Calculated properties

crystal, space group, theory, conduction-band effective mass at 12° from the normal to the (001) plane [m_0], effective mass m_n* for electrons 12° away from the a axis [m_0], m_e*[010] [m_0]
Mn(SeO4)2, C2/m, r2SCAN+rVV10, 1.5, 4.7, 47